At the DFT-PBE level, a neutral nitrogen vacancy (site 8 of 8) in ZrSi2N4 (space group #6) (28 atoms/cell) shows a largest displacement of a host atom of 0.236 Å. At the DFT-PBEsol level, neutral interstitial nitrogen in Ga2NP (space group #156) (36 atoms/cell) shows a largest displacement of a host atom of 0.711 Å. At the DFT-PBE level, neutral interstitial lithium in LiMnO2 (lithium manganese(III) oxide) (space group #13) (32 atoms/cell) shows a largest displacement of a host atom of 0.569 Å. According to DFT-PBEsol, a neutral carbon interstitial defect in MnP-type iron monophosphide (32 atoms/cell) has a largest displacement of a host atom of 0.418 Å. According to DFT-PBE, a neutral H interstitial in IrO2 (space group P42/mnm) (24-atom cell) has a largest displacement of a host atom of 0.290 Å. At the DFT-PBEsol level, a neutral Li interstitial in KBe2BO3F2 (space group R32) (36-atom cell) shows a largest displacement of a host atom of 0.699 Å. At the DFT-PBE level, a neutral oxygen vacancy (next to 1 Si) in HfSiO4 (hafnium silicate) (space group #65) (24 atoms/cell) shows a largest displacement of a host atom of 0.182 Å. At the DFT-r2SCAN level, a neutral carbon interstitial defect in ordered Hf0.5Zr0.5N (space group #166) (28 atoms/cell) shows a largest displacement of a host atom of 1.422 Å.